Sr2GeO4 [P2_1/c, no. 14] by r²SCAN => atomic volume 15.0 Å³/atom
PbCsCl2Br [P4/mbm, no. 127] by GGA-PBEsol => atomic volume 35.6 Å³/atom
SnInPd3 [C2/m, no. 12] by GGA-PBEsol => atomic volume 16.8 Å³/atom
PdAg3PtNb [Pm, no. 6] by HSE => atomic volume 16.5 Å³/atom